Computed values

BaSrCaB2O6 in Cm
functional: DFT (LDA)
remark: doubtful: it includes the strain energy of another functional's geometry
Ba2CaB2O6–Sr2CaB2O6 mixing energy (C2/m endmembers as reference): 8.984 meV/atom